DFT results

HSE06 gives neutral V_N in InCaN (space group #129) (24-atom cell, chemical potentials of the pure elements) (remark: doubtful: it includes the strain energy of another functional's geometry) a formation energy of 0.1 eV.
HSE06 predicts that neutral Nb_Se in InNb4Te4Se4 (space group #216) (52-atom cell, chemical potentials of the pure elements) (remark: doubtful: it includes the strain energy of another functional's geometry) has a formation energy of 3.2 eV.